Computed values

With r2SCAN+U, we obtain for AlCuLaSrO5 in Pbcm a shortest Al–O distance of 1.74 Å, a shortest Cu–O distance of 1.93 Å, a shortest La–O distance of 2.31 Å and a shortest Sr–O distance of 2.60 Å.
Calculations on Bi2Ca2O5 in P-1 with HSE06 hybrid DFT yield a calculated direct band gap of 3.84 eV, a calculated Eg (with SOC) of 3.69 eV and a calculated smallest direct gap including spin–orbit coupling (SOC) of 3.78 eV.
With r2SCAN+rVV10, we obtain for Ag3Br2Cl3 in Cm an n-type DOS effective mass of 2.1 m_0, a Nc at 300 K of 7.8e+19 cm^-3, a CB1–CB2 separation of 0.03 eV, an effective mass of holes of 1.6 m_0, a hole DOS mass mdh of 4.7 m_0 and a hole effective density of states (Nv) at 300 K of 2.6e+20 cm^-3.
With r2SCAN shifted to the HSE06 gap, we obtain for Ag3CsF6 in P1 a calculated energy difference ΔE (absorption onset minus band gap) of 0.03 eV, a threshold energy for direct absorption of 10 per micrometer of 2.39 eV, an α at 589 nm (direct transitions only) of 0.00 per μm and a limiting efficiency of a 0.5-micrometre-thick solar cell based on the direct absorption spectrum of 18.1 %.
With r2SCAN meta-GGA, we obtain for Ga5Ir3La2 in Ibam a number of 5d electrons per lanthanum atom in filled states of 2.1, a mean energy of the filled lanthanum 5d states measured from the Fermi level of -2.64 eV, a number of 4f electrons per lanthanum atom in filled states of 0.2, a mean energy of the filled lanthanum 4f states measured from the Fermi level of -1.78 eV, a number of 5d electrons per iridium atom in filled states of 8.0 and a mean energy of the filled iridium 5d states measured from the Fermi level of -2.54 eV.
With r2SCAN meta-GGA, we obtain for SrSnAs2O8 in C2/m an avg. Bader vol. (Sr) of 18.1 Å3, an avg. Bader vol. (Sn) of 9.6 Å3, an avg. Bader vol. (As) of 7.8 Å3 and an avg. Bader vol. (O) of 15.8 Å3.
With r2SCAN meta-GGA, we obtain for AuAg2Mn in I4/mmm a bulk modulus B0 of 113 GPa.
With r2SCAN meta-GGA, we obtain for Zn8Ir3 in C2/m a reflectance at a wavelength of 450 nm of 42 %, a reflectance at a wavelength of 550 nm of 48 %, a reflectance at a wavelength of 633 nm of 52 % and a reflectance at a wavelength of 650 nm of 52 %.
Calculations on Cu2TiSe3 in C2/m with r2SCAN meta-GGA yield an atomic volume of 19.5 Å³ per atom.
With r2SCAN+rVV10, we obtain for PdBa2PH in P21/m an energy above the convex hull of 33 meV atom⁻¹, an energy of cohesion of 3.88 eV per atom and a ρ of 5.49 g cm⁻³.
With r2SCAN+rVV10, we obtain for Tl3Mg2SbTe6 in C2/m a thallium 6s density of states at the Fermi energy per eV per thallium atom of 0.35, a thallium 6p density of states at the Fermi energy per eV per thallium atom of 0.077, an antimony 5s density of states at the Fermi energy per eV per antimony atom of 0.26, an antimony 5p density of states at the Fermi energy per eV per antimony atom of 0.12, a tellurium 5s density of states at the Fermi energy per eV per tellurium atom of 0.008 and a tellurium 5p density of states at the Fermi energy per eV per tellurium atom of 0.66.
With r2SCAN meta-GGA, we obtain for double perovskite EuSr2SbO6 a hole effective density of states (Nv) at 300 K of 6.7e+19 cm^-3, an energy separation to the next valence band of the same spin of 0.01 eV and an energy offset to the valence-band maximum of the other spin channel of 0.83 eV.
With r2SCAN+rVV10, we obtain for YbPrSe3 in Cmcm an ε2 at 3 eV excluding the intraband (Drude) term of 2.2 and an ε2 at 5 eV excluding the intraband (Drude) term of 11.
Calculations on C11H11F3N2O4S in P-1 with r2SCAN+rVV10 yield an avg. Bader charge (C) of 0.34 e, an avg. Bader charge (H) of 0.17 e, an avg. Bader charge (O) of -1.34 e, an avg. Bader charge (N) of -0.84 e, an avg. Bader charge (S) of 3.49 e and an avg. Bader charge (F) of -0.67 e.
Calculations on MgCu2O4 in Pbcm with r2SCAN meta-GGA yield a hole eff. mass (a direction) of 2.1 m_0, a hole effective mass along c of 3.1 m_0 and a hole effective mass along the b axis of 22 m_0.
With r2SCAN meta-GGA, we obtain for Zn2PdSr in R-3m a perceptual lightness L* of 84, an a* value of -1, a CIE 1976 b* coordinate of 14 and a chroma C* of 14.
With r2SCAN+U, we obtain for VHfSr2O6 in C2/m an antiferromagnetic transition temperature of 23 K, a mean-field estimate of the ordering temperature of 36 K, a paramagnetic Curie temperature θp of -28 K, an energy width of the spin-wave spectrum of 21 meV, a spin-wave velocity along the fastest direction of 11 km s⁻¹ and a lowest magnon velocity of 3.2 km s⁻¹.
With r2SCAN+rVV10, we obtain for Y4CBiSb in Cmcm a mean energy of the filled bismuth 6p states measured from the Fermi level of -3.23 eV, a number of 5s electrons per antimony atom in filled states of 1.5, a mean energy of the filled antimony 5s states measured from the Fermi level of -10.05 eV, a number of 5p electrons per antimony atom in filled states of 3.9 and a mean energy of the filled antimony 5p states measured from the Fermi level of -3.29 eV.
With r2SCAN+U, we obtain for VScMgO4 in C2/m an avg. Bader charge (Mg) of 1.75 e, an avg. Bader charge (Sc) of 2.07 e, an avg. Bader charge (V) of 1.93 e and an avg. Bader charge (O) of -1.44 e.
With r2SCAN meta-GGA, we obtain for Sr2AsO4Br in Pbcm a shortest As–O distance of 1.69 Å, a shortest Sr–O distance of 2.55 Å and a shortest Sr–Br distance of 3.12 Å.
Calculations on Ga4PdBa2Ge3 in P-4m2 with r2SCAN meta-GGA yield an avg. Bader charge (Ba) of 1.25 e, an avg. Bader charge (Pd) of -0.81 e, an avg. Bader charge (Ga) of 0.06 e and an avg. Bader charge (Ge) of -0.64 e.
Calculations on Sn2SiSe4 in P21/m with r2SCAN+rVV10 yield a Vzz(Si) of -0.43 ×10²¹ V/m² and a Si-site field-gradient asymmetry parameter of 0.07.
With r2SCAN meta-GGA, we obtain for AuLa2O4 in I4/mmm an ε2 at 3 eV excluding the intraband (Drude) term of 0.65 and an ε2 at 5 eV excluding the intraband (Drude) term of 2.4.
With r2SCAN+rVV10, we obtain for Bi2Sr6AsS in P21/c a N(EF) of 0.28 per eV per atom.
Calculations on SnSc6Sb2Se3 in C2/m with r2SCAN meta-GGA yield a real part of the dielectric constant at a wavelength of 633 nm of 4.9 and an ε2 at 633 nm of 13.
Calculations on GaIn2Ba8 in C2/m with r2SCAN meta-GGA yield a bulk modulus B0 of 15 GPa.
Calculations on Rh2Ni8Ge in C2/m with r2SCAN meta-GGA yield an atomic volume of 11.4 Å³ per atom.
Calculations on InPt2Dy in P63/mmc with r2SCAN meta-GGA yield a number of 5p electrons per indium atom in filled states of 2.1 and a mean energy of the filled indium 5p states measured from the Fermi level of -3.55 eV.
Calculations on PdRh2Ni in P4/mmm with r2SCAN meta-GGA yield a free-carrier plasma frequency of 7.08 eV, an rms Fermi velocity ⟨v_F²⟩^(1/2) of 4.75 ×10⁵ m/s, a ρλ of 5.52 ×10⁻¹⁶ Ω m², a lowest Drude plasma frequency of 6.49 eV, a largest principal plasma frequency of 7.36 eV and a ρ0λ along the best axis of 5.07 ×10⁻¹⁶ Ω m².
Calculations on CuAgF3 in P63/mmc with r2SCAN+U yield an avg. Bader charge (Ag) of 0.82 e, an avg. Bader charge (Cu) of 1.40 e and an avg. Bader charge (F) of -0.74 e.
Calculations on W2Y2C3 in C2/m with r2SCAN meta-GGA yield a shear modulus G of 117 GPa, an E of 288 GPa, a Poisson's ratio of 0.23, a ρ of 9.34 g cm⁻³, a bulk modulus B of 173 GPa and a universal anisotropy of 0.37.
Calculations on SrGa2Si2O8 in P21/c with r2SCAN meta-GGA yield a number of 2p electrons per oxygen atom in filled states of 5.1 and a VBM-referenced center of mass of the occupied O 2p partial DOS of -2.18 eV.